Compound & Symmetry & System & Functional & Power factor S²σ at optimal electron doping at 300 K for a relaxation time of 10 fs [μW/(cm K²)] & p-type PF_max (300 K, τ = 10 fs) [μW/(cm K²)] \\
\hline
RaTe$_2$ & C2/c, #15 & temperature: 300, doping: 20 & a relaxation time of 10 fs in r2SCAN with spin-orbit coupling & 84.7 & 14.5 \\